Ru2CuAl6 (space group P-3m1, trigonal) | r2SCAN+SOC | electronic density of states near the Fermi level (within about 0.2 eV): 0.407 states/eV per atom
TiCu5 (space group F-43m, cubic) | LDA | electronic density of states near the Fermi level (within about 0.2 eV): 0.698 states/eV per atom
Al3GaC2O2 (space group Fmm2, orthorhombic), uniaxial strain ∥ [010]: +1.6% | HISS | computed minimum direct energy gap: 2.919 eV | E_strain: 2.137 meV/atom | longitudinal stress in uniaxial tension (+) or compression (−): 3.807 GPa
HOF (space group P212121, orthorhombic), under 2 GPa pressure | DD-RSH-CAM | computed band gap: 11.71 eV
NbMoN (space group P4/nmm) | LDA | electronic density of states near the Fermi level (within about 0.2 eV): 0.304 states/eV per atom
AlBN2 (space group R3m), at 1.5 GPa | r²SCAN | computed minimum direct energy gap: 4.621 eV
Sc6Al2CN (space group Fm-3m, cubic), +2.4% [111] uniaxial strain, lateral dimensions fixed | r²SCAN | phonon-induced electrical resistivity parallel to the basal plane at 300 K: 23.23 μΩ cm | phonon-limited electrical resistivity ρ_c at 300 K: 22.89 μΩ cm | electron-phonon coupling strength λ: 0.106 | electron mean free path at 300 K: 13.99 nm
Na2PdH6 (space group Fm-3m, cubic), uniaxial strain ∥ [001]: +3% | PBEsol | E_strain: 1.034 meV/atom | longitudinal stress in uniaxial tension (+) or compression (−): 1.062 GPa
Zn4SSeTe2 (space group Cm) | DD-r2SCANH | computed minimum direct energy gap: 1.663 eV
Mg2Cd4S3Se3 (space group Cm, monoclinic), fixed Mg2Pb4S3Se3 cell | GW (G0W0@r2SCAN) | computed minimum direct energy gap: 1.474 eV
Al3As2P (space group Imm2, orthorhombic) | N12 | min. optical phonon freq. at Γ (imag. as negative): 97.60 cm⁻¹
Sc4SiSe3 (space group I4/mmm, tetragonal), +2% [100] uniaxial strain, lateral dimensions fixed | r²SCAN | electronic density of states near the Fermi level (within about 0.2 eV): 0.422 states/eV per atom | E_strain: 4.889 meV/atom | longitudinal stress in uniaxial tension (+) or compression (−): 3.618 GPa